ZrCl4 adsorbed on the bare (10-10) facet of Ru, adsorbed as the whole molecule, 1.09 per square nanometre by r²SCAN+rVV10 in VASP (remark: this method missed its lab check) → adsorption energy (negative if bound) -4.72 eV